Simulation summary

r2SCAN predicts that RbSm2CuS4 (Cmcm) has an electronic part of the relative permittivity (εel) of 5.88, an ionic contribution to the dielectric constant of 8.08, a refractive index (RI) of 2.43, a birefringence Δn of 0.239, a reflectance in the transparent region below the gap of 0.173 and an electronic polarizability of 29.0 Å³ per formula unit.